Computed values

At the r²SCAN+rVV10 level, Y3Bi2Te (P-3m1, no. 164) shows a density of 7.37 g/cm³, a signed distance to the hull of all other phases (positive above) of 8 meV atom⁻¹, an E_coh per atom of 4.73 eV per atom and a density of states at the Fermi level of 0.31 per eV per atom.
At the DFT (r2SCAN) level, HfMo2 (Fd-3m, no. 227) shows an incompressibility of 205 GPa.
At the hybrid DFT (HSE06) level, YScO3 (Pnma) shows a formation energy per atom of -3.70 eV per atom.
Experimentally, RbF (Fm-3m) has a band gap of 10.0 eV (approximate value). At the r²SCAN0 level, rock-salt RbF shows a calculated E_gap of 8.83 eV.
At the r²SCAN+rVV10 level, PaTaO5 (C2/c) shows a mean atomic volume of 14.1 A^3/atom.
According to r²SCAN+rVV10, ordered Cs1.5Na0.5S (P2_1/m, no. 11) has a density of 3.98 g/cm³, a signed distance to the hull of all other phases (positive above) of 17 meV atom⁻¹ and an E_coh per atom of 2.89 eV per atom.
At the r²SCAN+rVV10 level, Nd2GeBr2 (P-3m1) shows a lattice thermal conductivity κa at room temperature from r2SCAN BTE calculations of 7.36 W/(m·K), a phonon thermal conductivity along b at room temperature from r²SCAN Boltzmann transport calculations of 7.36 W/(m·K), a r2SCAN BTE lattice thermal conductivity along c at room temperature of 1.00 W/(m·K), a thermal-conductivity-weighted median phonon mean free path at room temperature from r2SCAN BTE calculations of 38.8 nm, a κL (avg., isotopically pure, 300 K, r2SCAN-BTE) of 5.36 W/(m·K) and a Γ_4ph/Γ_total of heat-carrying phonons at room temperature (r2SCAN, BTE) of 9.7 %.
According to DFT (r2SCAN), Ag3In2 (P-3m1, no. 164) has a formation energy per atom of -0.03 eV per atom.
At the DFT (r2SCAN) level, CoP2 (P2_1/c, no. 14) shows a formation energy per atom of -0.52 eV per atom.
At the HSE06, on the structure from r²SCAN+U, of the electrons alone, at long wavelengths level, Li5MnF8 (Cmmm, no. 65) shows a birefringence of 0.048 and a real part of the refractive index of 1.429.
At the DFT (r2SCAN) level, CoPd5 (C2/m, no. 12) shows a mean atomic volume of 14.5 A^3/atom.
According to hybrid DFT (HSE06), MgBeTe2 (I-42d, no. 122) has a calculated E_gap of 2.90 eV.
According to Meep, on r²SCAN, Mn2Co4GaGe (R-3m, no. 166) has a wire grid polarizer contrast ratio at 248 nm of 26.4 dB and a wire grid polarizer transmission (248 nm) of 45 %.
According to G0W0 from r²SCAN, Ca3Au (Pm-3m, no. 221) (start: r²SCAN) has an excited-electron lifetime at 2 eV from one-shot GW of 3.4 fs, an electron inelastic mean free path λ at 2 eV in the G0W0 approximation of 0.8 nm, a G0W0 quasiparticle lifetime of holes 2 eV below the Fermi level of 1.5 fs, an inelastic scattering length of holes at 2 eV in the G0W0 approximation of 0.6 nm and an electron inelastic mean free path λ at 5 eV in the G0W0 approximation of 0.2 nm.
According to DFT (r2SCAN), PrRu3B2 (P6/mmm) has an incompressibility of 227 GPa.
At the Boltzmann equation in r²SCAN level, wurtzite-stannite Cu2CdGeS4 (Pmn2_1, no. 31) shows a coherence fraction κC/(κP + κC) at room temperature from r2SCAN BTE calculations of 2.76 %, a lattice thermal conductivity anisotropy ratio κ_max/κ_min at room temperature (BTE, r2SCAN) of 1.29, a r2SCAN BTE phonon thermal conductivity κph in the direction of poorest heat conduction at room temperature of 3.77 W/(m·K), a mean fractional phonon linewidth at room temperature from r²SCAN Boltzmann transport calculations of 2.72 % and an orientation-averaged phonon thermal conductivity at room temperature from r²SCAN Boltzmann transport calculations of 4.46 W/(m·K).